Compound & System & Method & Ground-state q$_{Bader}$(N) [e] & Final-state Bader charge of N, including the core-hole charge [e] & Core-hole-induced increase in the adsorbate's Bader electron count (overestimates CT) \\
\hline
pristine ($\bar{1}$11) facet of m-HfO$_{2}$ & N atom (bonded to 2 C and Zr) of intact adsorbed ZrCp(NMe2)3, surface coverage 0.76 nm⁻² & r2SCAN on r2SCAN+rVV10 geometries & -1.25 & -1.20 & 0.18 \\